Computed values

At the PBEsol level, Al_{Ni} (next to 4 Ir and 8 Ni) in Ir-Rh-Ni compound IrRhNi2 (P4mm, #99) (sublattice concentration 1/16) shows a mean density of states in a window of roughly ±0.4 eV centred on EF of 1.507 states/eV per atom, a spin polarization near the Fermi level of -2.90 % and a maximum spin magnetic moment on a single atom of 0.124 Bohr magnetons. At the r²SCAN level, Fe_{Mn} in Mn-Pd-Ni compound Mn2PdNi9 (P4/mmm, #123) (25% Fe-doped) shows a mean density of states in a window of roughly ±0.4 eV centred on EF of 0.789 states/eV per atom, a spin polarization near the Fermi level of -55.44 %, a total magnetization of the cell of 26.9 Bohr magnetons and a maximum spin magnetic moment on a single atom of 3.598 Bohr magnetons.